* 4H-SiC [P63mc], Ga on C's site, 4H polytype, hexagonal (h) C site, charge +1, 2 unpaired electrons, no free-carrier scattering, 1e20 defects/cm³: r²SCAN + T-matrix and Boltzmann transport (remark: this method missed its lab check on dopants that give free carriers; leaves out scattering by the defect's spin or reorientation) mean phonon-defect scattering rate from the mass change alone (2 THz) 0.34 ns⁻¹, mean phonon-defect scattering rate from the mass change alone (3 THz) 2.1 ns⁻¹, mean phonon-defect scattering rate from the mass change alone (4 THz) 9.7 ns⁻¹, mean phonon-defect scattering rate from the mass change alone (6 THz) 150 ns⁻¹, mean phonon-defect scattering rate from the mass change alone (8 THz) 120 ns⁻¹, mean phonon-defect scattering rate from the mass change alone (12 THz) 60 ns⁻¹